Computed values

Task: estimate the r2SCAN+D4 result for AsTe2 (space group P-3m1).
Answer: bulk modulus 28 GPa

Q: What does Meep, on r2SCAN+rVV10 with the gap of HSE06 give for AlS2SeY (space group Pnma, No. 62)?
A: The efficiency of a flat lens's zone at 532 nm is 80 %.

Task: estimate the r2SCAN+D4 result for HfTe2 (space group R-3m, No. 166).
Answer: density 7.40 g/cm³, energy above competing phases 9 meV/atom and states at Fermi level 0.12 per eV per atom

Q: What does r2SCAN+rVV10 give for KP2PdRb (space group Cmcm, No. 63)?
A: The bulk modulus is 26 GPa.

Task: estimate the r2SCAN+U result for BaCu2O4 (space group Fmmm, No. 69).
Answer: density 4.86 g/cm³ and energy above competing phases 25 meV/atom

Task: estimate the r2SCAN result for FGe4Na5O16Pr4 (space group I-4, No. 82).
Answer: volume 14.0 Å³ per atom

Task: estimate the r2SCAN result for Gd2Ir3Zn(10-17) surface (space group R-3m, No. 166).
Answer: work function 3.48 eV

Task: estimate the HSE06 result for B2BaC8 (space group Cm, No. 8).
Answer: theoretical least direct gap 0.64 eV, density 2.88 g/cm³ and energy above competing phases 2 meV/atom

Task: estimate the Meep, on r2SCAN result for Dy12Pb4B3C (space group Im-3m).
Answer: wire-grid extinction ratio at 365 nm 40.3 dB and wire-grid transmittance at 365 nm 63 %

Task: estimate the r2SCAN result for S5Sc7Si(130) surface (space group Cmcm, No. 63).
Answer: surface energy 0.81 J/m²

Q: What does r2SCAN+U give for Cu5K6O6 (space group Cmmm, No. 65)?
A: The energy of formation is -1.15 eV per atom.

Q: What does Boltzmann equation in r2SCAN give for CuAu-ordered AlCuSe2 (space group P-4m2, No. 115) (temperature: 300)?
A: The mean lattice thermal conductivity at 300 K by the Boltzmann equation in r2SCAN is 8.10 W/(m K), the lattice thermal conductivity in its worst direction at 300 K by the Boltzmann equation in r2SCAN is 6.73 W/(m K), the ratio of the best direction's lattice thermal conductivity to the worst's at 300 K by the Boltzmann equation in r2SCAN is 1.31, the mean width of the phonons, as a share of their frequency, in r2SCAN at 300 K is 1.6 % and the share of the lattice thermal conductivity that is tunnelling between modes at 300 K by the Boltzmann equation in r2SCAN is 1.00 %.